PbMg₂SeTe₂ (space group Cm) was studied in r2SCAN (remark: without LO-TO splitting), where its highest zone-center phonon frequency equals 292 cm⁻¹.
Ba3Sc2ZrO9 (space group P-3m1) was studied in r2SCAN, where its volume equals 14.7 Å³ per atom.
Within PBEsol, HfSc3Ta4Ga4 (space group I4mm) (-3% uniaxial strain along [100]) (remark: doubtful) is found to have an energy relative to the unstrained cell of 14.33 meV/atom.
LaYSeS (space group R3m) was studied in PET-MAD-S 1.6 (machine-learned potential), where its volume equals 24.8 Å³ per atom.
AlRhF₆ (space group R3̄) (+1.5% uniaxial strain along [1-100]) was studied in MACE-MPA-0+D3(BJ) (machine-learned potential), where its energy relative to the unstrained cell equals 0.431 meV/atom and its uniaxial stress, positive in tension equals 0.785 GPa.
Ba₂MgSb₂ (space group Cmc2₁) was studied in PBEsol, where its volume equals 37.1 Å³ per atom.
CaO₂ (space group C2/c) (+3% uniaxial strain along [010], other dimensions held) was studied in r2SCAN, where its mean distance to the nearest neighbour equals 1.796 Å, its shortest distance from O to its first shell of neighbours equals 1.493 Å and its longest distance from O to its first shell of neighbours equals 1.493 Å.
NaScSeTe (space group R3m) was studied in PBEsol (remark: doubtful: two programs disagree under PBEsol), where its hole mass (harmonic mean over directions) equals 0.296 m_e.
KYSe2 (space group R-3m) was studied in HISS, where its calculated smallest direct gap equals 4.157 eV.
PtS₂ (space group P6₃mc) (+1.6% biaxial strain in the (0001) plane) was studied in PBEsol on HSE06 bands + spin-orbit coupling, where its electron mobility at 300 K (mean over directions) equals 559.5 cm²/(V s), its electron mobility at 300 K (in the strained plane, on average) equals 590.7 cm²/(V s), its electron mobility at 300 K (normal to the strained plane) equals 497.0 cm²/(V s), its hole mobility at 300 K (mean over directions) equals 54.37 cm²/(V s), its hole mobility at 300 K (in the strained plane, on average) equals 50.44 cm²/(V s) and its hole mobility at 300 K (normal to the strained plane) equals 62.25 cm²/(V s).
Within PBEsol, GeGa2O4 (space group Ama2) (-1% biaxial strain in the (010) plane) is found to have a lowest optical phonon at the zone centre (negative if imaginary) of 31.71 cm⁻¹, a mean electronic relative permittivity of 3.934 and a long-wavelength refractive index (mean over directions) of 1.983.
CsNa2RhCl6 (space group R-3) (at 6 GPa) was studied in r2SCAN, where its volume equals 23.4 Å³ per atom.
SnGeSi (space group C2/m) (-2.4% biaxial strain in the (100) plane) was studied in r2SCAN (remark: doubtful: the gap is so narrow that the bands may be crossed or inverted), where its calculated band gap equals 0.04 eV.
Within LDA, ordered Sn₀.₅Ge₀.₄Si₀.₁ (space group Imm2) is found to have a calculated band gap of 0.00 eV.
Within PET-MAD-S 1.6 (machine-learned potential), Ti₂MoNbC₄ (space group P4mm) is found to have a formation energy of -0.71 eV per atom.
Within HSE06, FePdCu₂ (space group P4mm) is found to have a volume of 13.2 Å³ per atom.